Calculated properties

YMg$_2$O$_2$(PO$_4$) [Cmc2$_1$, #36] / r2SCAN+rVV10 / net magnetic moment μ 0.00 μB per atom
Mn$_2$Pt [Immm, #71] / r2SCAN / volume per atom 14.7 Å³/atom
In$_5$C$_3$ [P2$_1$/c, #14] / r2SCAN / computed bandgap energy 0.00 eV
Ag$_2$SnTe$_3$ [Fddd, #70] / HSE06 / computed bandgap energy 0.00 eV [measured: Ag2SnTe3 (phase not stated): band gap = 0.08 eV (electrical)]
GdBrCl [P6$_3$mc, #186] / r2SCAN+rVV10 / volume per atom 27.9 Å³/atom
La$_2$ZnNiS$_6$ [P-1, #2] / r2SCAN+rVV10 / largest atomic magnetic moment 1.36 μB / net magnetization 0.00 T / ferromagnetic stabilization energy relative to the lowest competing magnetic order -78 meV per magnetic atom
PtGaSi2 [P-3m1] / r2SCAN / ρ$_{calc}$ 7.54 g cm⁻³ / formation energy ΔE$_{cp}$ relative to the most competing phases 29 meV atom⁻¹ / atomization energy per atom 4.86 eV/atom / total density of states (TDOS) at E$_F$ 0.25 per eV per atom
In$_2$BiAs [I-42d, #122] / r2SCAN+rVV10 / bulk modulus B$_0$ 48 GPa
FePdGa$_3$ [P3m1, #156] / r2SCAN / E$_f$ -0.25 eV/atom
NiAl$_3$Ge$_3$ [Cmcm, #63] / r2SCAN / computed bandgap energy 0.00 eV
InGaS [Cmcm] / r2SCAN+rVV10 / volume per atom 23.1 Å³/atom
Bi7CoAl4O18 [P1] / r2SCAN+rVV10 / largest atomic magnetic moment 2.70 μB / net magnetization 0.00 T